DFT results

* NbPd2Zn (space group P4/mmm): r²SCAN formation energy -0.46 eV per atom
* CsF3Fe (space group C2/c): r²SCAN+U Pugh's ratio B/G 2.58, compressional wave velocity 4.16 km/s, transverse speed of sound 2.10 km/s, average speed of sound 2.36 km/s, characteristic Debye temperature Θ 276 K, minimum lattice thermal conductivity κ_min 0.72 W m-1 K-1
* F9FeK3Zn2 (space group C2/m): r²SCAN+U average spin moment per Fe atom including induced moments 4 μ_B
* Ba2F6Zn (space group Cmce): r²SCAN effective mass of electrons 0.62 m0
* K2Nd2PaSe6 (space group C2/m): r²SCAN+rVV10 (remark: 4f levels left out) formation energy relative to the convex hull 23 meV per atom, ρ 4.94 g cm⁻³, non-4f contribution to the total magnetic moment 1 μB per formula unit, SOC-corrected formation energy -1.895 eV per atom
* LaRh6Sn4 (space group P-6m2): r²SCAN C_abs/V of a small sphere in water (400–700 nm) 16 μm²/μm³, C_abs/V of a small sphere in water (700–1350 nm) 4.6 μm²/μm³
* Sn2VZr8 (space group Immm): r²SCAN + spin-orbit coupling magnetic anisotropy energy density 0.12 MJ/m³, magnetic anisotropy energy (MAE) 0.18 meV per magnetic atom
* AlNa4O8Sc3 (space group R-3m): r²SCAN mh (∥ ab) 1.4 m0, effective hole mass along the crystallographic c axis 9.2 m0